First-principles data

Compound & Symmetry & System & Theory & Remark & Result \\
\hline
monoclinic HfO2 & P21/c & C on O's site next to Mg on Hf's site, charge -2, on the O site with 3 Hf at 2.04 to 2.14 Å, atom: Hf with 6 O at 2.13 to 2.19 Å and 1 C at 2.15 Å, 2.1 Å from the defect & HSE06 ΔSCF on r2SCAN geometries & such values missed their lab check, which had only other elements; the frozen core may make Hf's shifts 10 to 20% too large & binding-energy shift of the Hf 4f photoemission peak from its position in the defect-free material -1.25 eV \\
ZrHfO$_4$ & Pc & Sr$_{Hf}$, polar orthorhombic phase, Hf and Zr in alternate (001) planes, charge 0, atom: Hf with 8 O at 1.99 to 2.58 Å, 3.7 Å from the defect & PBEsol ΔSCF on r2SCAN geometries & such values missed their lab check, which had only other elements; the frozen core may make Hf's shifts 10 to 20% too large & binding-energy shift of the Hf 4f photoemission peak from its position in the defect-free material 0.11 eV \\
HfO$_2$ on SiO$_2$/Si(110) & - & Hf atom (bonded to 6 O at 1.97 to 2.34 Å and 1 H at 2.03 Å; bonded to the added H; 1.2 Å into the amorphous HfO2 from the SiO2/HfO2 interface nearest the channel's lower face) at interstitial H (charge -1; 0.6 Å into the amorphous SiO2 from the SiO2/HfO2 interface nearest the channel's lower face) in a stack & HSE06 ΔSCF & atoms' shifts narrowly missed their lab check; one small model of the interface; without the defect, a final state kept from drawing electrons into an empty level; a final state kept from drawing electrons into an empty level; the frozen core made Hf's shifts 21% too large in test molecules & Hf 4f binding energy shift with respect to the same atom without the defect -0.67 eV \\
(001)-oriented monoclinic HfO$_2$ on amorphous SiO$_2$ & - & Hf atom (bonded to 5 O at 2.07 to 2.31 Å and 1 Hf at 3.16 Å; 1.8 Å from the defect's centre; 1.6 Å into the monoclinic HfO2 from the interface) at an O vacancy (charge -1; spin moment 1 μB; 0.8 Å into the monoclinic HfO2 from the interface) in a stack & r2SCAN ΔSCF on HSE06 geometries & atoms' shifts narrowly missed their lab check; one small model of the interface; the mean of any spin-split line; the frozen core made Hf's shifts 21% too large in test molecules & Hf 4f core-level shift (CLS) referenced to the mean binding energy within the m-HfO$_2$ in the absence of the defect -1.82 eV \\
non-crystalline HfO$_2$ layer over a non-crystalline Al$_2$O$_3$ underlayer & - & Hf atom (bonded to 5 O at 1.89 to 2.37 Å; 1.7 Å from the defect's centre; 0.5 Å into the amorphous HfO2 from the interface) at an O vacancy (charge 0; 0.5 Å into the amorphous HfO2 from the interface) in a stack & HSE06 ΔSCF & atoms' shifts narrowly missed their lab check; one small model of the interface; the frozen core made Hf's shifts 21% too large in test molecules & Hf 4f core-level shift with respect to the mean binding energy in the interior of a-HfO$_2$ without the defect -0.42 eV \\
Hf$_{0.5}$Zr$_{0.5}$O$_2$ on SiO$_2$/Si(001) & - & Hf atom (bonded to 5 O at 1.93 to 2.17 Å; 2.2 Å from the defect's centre; 0.8 Å into the amorphous SiO2 from the SiO2/Hf0.5Zr0.5O2 interface nearest the channel's lower face) at an O vacancy (charge 0; 0.8 Å into the amorphous SiO2 from the SiO2/Hf0.5Zr0.5O2 interface nearest the channel's lower face) in a stack & HSE06 ΔSCF & atoms' shifts narrowly missed their lab check; one small model of the interface; atoms move off their sites; without the defect, a final state kept from drawing electrons into an empty level; a final state kept from drawing electrons into an empty level; the frozen core made Hf's shifts 21% too large in test molecules & Hf 4f binding energy shift with respect to the same atom without the defect -0.37 eV \\
monolayer WSe$_2$ capped with amorphous HfO$_2$ & - & Hf atom (bonded to 5 O at 2.03 to 2.13 Å; 2.0 Å from the defect's centre; 2.3 Å into the amorphous HfO2 from the interface) at an O vacancy (charge 0; 1.5 Å into the amorphous HfO2 from the interface) in a stack & r2SCAN ΔSCF on HSE06+D3(BJ) geometries & atoms' shifts narrowly missed their lab check; one small model of the interface; the frozen core made Hf's shifts 21% too large in test molecules & Hf 4f binding energy shift with respect to the same atom without the defect -0.51 eV \\
hexagonal La2O3 & P-3m1 & Hf on La's site next to interstitial H, charge 0, on the O site with 4 La at 2.37 to 2.45 Å, atom: Hf with 6 O at 2.09 to 2.18 Å, part of the defect & r2SCAN ΔSCF & such values missed their lab check, which had only other elements; the frozen core may make Hf's shifts 10 to 20% too large & Hf 4f binding energy minus that of hafnium substituting for lanthanum in charge state +1 -0.12 eV; initial-state term of ΔE$_B$(Hf 4f) (reference: Hf on the La site, defect charge +1) -0.12 eV; Hf 4f XPS shift due to final-state effects (referenced to hafnium substituting for lanthanum in the +1 charge state) 0.00 eV \\
monolayer MoS$_2$ capped with amorphous HfO$_2$ & - & Hf atom (bonded to 5 O at 1.95 to 2.24 Å and 1 F at 2.18 Å; bonded to the added F; 2.3 Å into the amorphous HfO2 from the interface) at an O vacancy with added F (charge +1; 1.0 Å into the amorphous HfO2 from the interface) in a stack & HSE06 ΔSCF on HSE06+D3(BJ) geometries & atoms' shifts narrowly missed their lab check; one small model of the interface; the frozen core made Hf's shifts 21% too large in test molecules & Hf 4f core-level shift with respect to the mean binding energy in the interior of a-HfO$_2$ without the defect -0.19 eV \\
beta-Si$_3$N$_4$ & - & (Mg$_{Si}$–Hf$_{Si}$) defect complex, charge -2, atom: Hf with 5 N at 1.89 to 2.70 Å, part of the defect & PBEsol ΔSCF on r2SCAN geometries & such values missed their lab check, which had only other elements; the frozen core may make Hf's shifts 10 to 20% too large & Hf 4f binding energy minus that of hafnium substituting for silicon in charge state 0 -1.44 eV \\
α-Al2O3 & R-3c & Hf on Al's site next to Zr on Al's site, charge -2, atom: Hf with 6 O at 2.08 to 2.24 Å and 1 Zr at 2.52 Å, part of the defect & r2SCAN ΔSCF & such values missed their lab check, which had only other elements; the frozen core may make Hf's shifts 10 to 20% too large & Hf 4f binding energy minus that of hafnium substituting for aluminum in charge state +1 -5.60 eV; initial-state term of ΔE$_B$(Hf 4f) (reference: Hf on the Al site, defect charge +1) -4.78 eV; Hf 4f XPS shift due to final-state effects (referenced to hafnium substituting for aluminum in the +1 charge state) -0.82 eV \\
Mo(110)–monoclinic HfO$_2$(010)–Mo(110) junction with O added at an areal density of 5.6 nm⁻² & - & Hf atom (bonded to 7 O at 1.97 to 2.34 Å; bonded to the added O; 2.8 Å into the monoclinic HfO2(010) from the electrode's outer plane) at interstitial O (3.8 Å into the monoclinic HfO2(010) from the electrode's outer plane) in a stack & r2SCAN ΔSCF & atoms' shifts narrowly missed their lab check; one small model of the interface; includes a wider rearrangement of the stack; atoms move off their sites; without the defect, a final state screened by an electron from the metal, up to 1 eV under the poorly screened one; a final state screened by an electron from the metal, up to 1 eV under the poorly screened one; the frozen core made Hf's shifts 21% too large in test molecules & Hf 4f binding energy shift with respect to the same atom without the defect 0.13 eV \\
cubic Y$_2$O$_3$ & - & (Hf$_{Y}$–F$_{O}$) defect complex, charge 0, on the Y site with 6 O at 2.25 to 2.33 Å, atom: Hf with 5 O at 2.07 to 2.23 Å, part of the defect & r2SCAN ΔSCF & such values missed their lab check, which had only other elements; the frozen core may make Hf's shifts 10 to 20% too large & Hf 4f binding energy minus that of hafnium substituting for yttrium in charge state +1 -1.05 eV; initial-state term of ΔE$_B$(Hf 4f) (reference: Hf on the Y site, defect charge +1) -0.50 eV; Hf 4f XPS shift due to final-state effects (referenced to hafnium substituting for yttrium in the +1 charge state) -0.55 eV \\
monolayer WS$_2$ capped with amorphous HfO$_2$ & - & Hf atom (bonded to 5 O at 1.99 to 2.18 Å and 1 Hf at 3.56 Å; 2.0 Å from the defect's centre; 5.1 Å into the amorphous HfO2 from the interface) at an O vacancy (charge +1; spin moment 1 μB; 3.2 Å into the amorphous HfO2 from the interface) in a stack & r2SCAN ΔSCF on HSE06+D3(BJ) geometries & atoms' shifts narrowly missed their lab check; one small model of the interface; the mean of any spin-split line; the frozen core made Hf's shifts 21% too large in test molecules & Hf 4f core-level shift with respect to the mean binding energy in the interior of a-HfO$_2$ without the defect 0.07 eV \\
orthorhombic Hf$_{0.5}$Zr$_{0.5}$O$_2$(100) film on an amorphous SiO$_2$ substrate & - & Hf atom (bonded to 6 O at 1.99 to 2.59 Å and 1 H at 2.03 Å; bonded to the added H; 0.8 Å into the orthorhombic Hf0.5Zr0.5O2 from the interface) at an O vacancy with added 2 H (charge +2; at the interface) in a stack & PBEsol ΔSCF on HSE06 geometries & atoms' shifts narrowly missed their lab check; one small model of the interface; the alloy is an ordered stand-in; the frozen core made Hf's shifts 21% too large in test molecules & chemical shift of the Hf 4f line relative to its mean in defect-free orthorhombic Hf$_{0.5}$Zr$_{0.5}$O$_2$ 0.56 eV; initial-state component of the Hf 4f BE shift with respect to the mean line in undefected orthorhombic Hf$_{0.5}$Zr$_{0.5}$O$_2$ 0.48 eV; final-state (screening) component of the Hf 4f binding-energy shift with respect to the mean peak position inside the orthorhombic Hf$_{0.5}$Zr$_{0.5}$O$_2$ without the defect 0.08 eV \\
HfO$_2$/SiO$_2$ on Si$_{0.75}$Ge$_{0.25}$(001) pseudomorphically strained to Si & - & Hf atom (bonded to 7 O at 2.07 to 2.30 Å; 4.0 Å into the amorphous HfO2 from the SiO2/HfO2 interface nearest the channel's upper face) in a stack & PBEsol ΔSCF on HSE06 geometries & atoms' shifts narrowly missed their lab check; one small model of the interface; the alloy is an ordered stand-in; a final state kept from drawing electrons into an empty level; the frozen core made Hf's shifts 21% too large in test molecules & Hf 4f chemical shift from the average binding energy in the bulk-like region of the amorphous HfO$_2$ 0.06 eV; Hf 4f BE shift due to initial-state effects, relative to the average BE inside the a-HfO$_2$ layer 0.07 eV; core-hole screening contribution to the Hf 4f shift with respect to the average line in the interior of the amorphous HfO$_2$ -0.01 eV \\
HfO$_2$ film on the Si(001) substrate & - & Hf atom (bonded to 5 O at 1.99 to 2.08 Å and 1 Cl at 2.73 Å; bonded to the added Cl; 2.5 Å into the amorphous HfO2 from the interface) at a Si dangling bond (backed by three Si) with added Cl (charge 0; at the interface) in a stack & HSE06 ΔSCF & atoms' shifts narrowly missed their lab check; one small model of the interface; the frozen core made Hf's shifts 21% too large in test molecules & Hf 4f core-level shift with respect to the mean binding energy in the interior of a-HfO$_2$ without the defect 0.00 eV \\
monoclinic ZrO$_2$ & P2$_1$/c & (Nb$_{Zr}$–Hf$_{Zr}$) defect complex, charge +1, atom: Hf with 7 O at 2.05 to 2.24 Å, part of the defect & r2SCAN ΔSCF & such values missed their lab check, which had only other elements; the frozen core may make Hf's shifts 10 to 20% too large & Hf 4f binding energy minus that of hafnium substituting for zirconium in charge state 0 0.13 eV; initial-state term of ΔE$_B$(Hf 4f) (reference: Hf on the Zr site, defect charge 0) 0.13 eV; Hf 4f XPS shift due to final-state effects (referenced to hafnium substituting for zirconium in the 0 charge state) 0.00 eV \\
TaN(001)/m-HfO$_2$(001)/TaN(001) stack & - & Hf atom (bonded to 1 H at 1.97 Å and 5 O at 1.99 to 2.26 Å; bonded to the added H; 3.2 Å into the monoclinic HfO2(001) from the electrode's outer plane) at interstitial H (1.8 Å into the monoclinic HfO2(001) from the electrode's outer plane) in a stack & PBEsol ΔSCF on r2SCAN geometries & atoms' shifts narrowly missed their lab check; one small model of the interface; the stack has a lower, rebuilt form; without the defect, a final state screened by an electron from the metal, up to 1 eV under the poorly screened one; a final state screened by an electron from the metal, up to 1 eV under the poorly screened one; the frozen core made Hf's shifts 21% too large in test molecules & Hf 4f binding energy shift with respect to the same atom without the defect 0.13 eV; initial-state Hf 4f binding energy shift relative to the same atom in the defect-free structure 0.05 eV; contribution of final-state screening to the hafnium 4f XPS shift compared with the same atom without the defect 0.08 eV \\